Computed values

Within PBEsol+DMFT, the (100) surface of NiPS (P21/c) (11.0 Å film) is found to have a largest long-lived d-shell local moment in the paramagnetic state of 0.154 Bohr magnetons, a maximum short-time (τ = 0) d-shell moment of 1.063 Bohr magnetons and a mass enhancement factor of 1.236.
Within PBEsol+DMFT, Co1 Mn4 Pt1 (P21/m) is found to have a largest long-lived d-shell local moment in the paramagnetic state of 2.089 Bohr magnetons and a maximum short-time (τ = 0) d-shell moment of 2.798 Bohr magnetons.